{"compound": "Pt adatom on a freestanding 1T-phase ZrS2 monolayer", "method": "HSE06", "remark": "such sites, shapes and spins missed their lab check", "Pt height above the top atomic layer in charge state -2 [Å]": 0.42, "Bader charge on Pt (q = -2) [e]": -0.33}